{"compound": "tetragonal HgCs2I2F2", "space_group": "I4/mmm", "method": "r2SCAN+rVV10", "occupation n_2p per F atom": 5.8, "F 2p-band center vs. VBM (occupied states) [eV]": -1.81}
{"compound": "monoclinic (H3O)Fe(H5O2)F5·2H2O", "space_group": "Pc", "method": "HSE06", "size of the largest magnetic moment inside any iron atomic sphere [μB]": 4.10}
{"compound": "tetragonal ErW(CN)8·4H2O", "space_group": "P4/nmm", "method": "r2SCAN+rVV10", "elastic stiffness constant C11 [GPa]": 75.8, "elastic stiffness constant C12 [GPa]": 14.2, "elastic stiffness constant C13 [GPa]": 31.4, "elastic stiffness constant C33 [GPa]": 43.6, "elastic stiffness constant C44 [GPa]": 26.4, "elastic stiffness constant C66 [GPa]": 7.3}
{"compound": "tetragonal InHg2Ca3", "space_group": "P4/mmm", "method": "r²SCAN", "ρλ along the worst axis [×10⁻¹⁶ Ω m²]": 16.8}
{"compound": "orthorhombic Al4AuCoY2", "space_group": "Amm2", "method": "r²SCAN", "principal component of the electric field gradient at the cobalt site [×10²¹ V/m²]": 2.83, "asymmetry parameter of the electric field gradient at Co": 0.50, "magnitude of the Co quadrupole coupling constant [MHz]": 28.7, "highest nuclear quadrupole resonance frequency of cobalt [MHz]": 5.99}
{"compound": "tetragonal AuPd3Yb2Si4", "space_group": "P-4m2", "method": "r²SCAN", "Re ε_r at 633 nm wavelength": -6.8, "ε″(633 nm)": 12}
{"compound": "monoclinic VZnF5", "space_group": "P21/c", "method": "r2SCAN+U shifted to the HSE06 gap", "photon energy hν at the 1 per micron onset of direct absorption [eV]": 3.67, "calculated excess of the optical onset over the energy gap [eV]": 0.05, "photon energy hν at the 10 per micron onset of direct absorption [eV]": 7.19, "direct absorption coefficient at 589 nm [per μm]": 0.00, "photovoltaic efficiency limit of a 0.5 μm film from direct optical transitions [%]": 0.5}
{"compound": "triclinic C13H11FO4", "space_group": "P-1", "method": "r2SCAN+rVV10", "bulk modulus B_0 [GPa]": 13}